First-principles data

Compound; Space group; System; Functional; Density of states within about 0.4 eV of the Fermi energy [states/eV per atom]
Y6Pd2LiZn3; No. 107; lattice parameters set to Y6Pd2LiAg3 values; hybrid DFT (HSE06); 0.580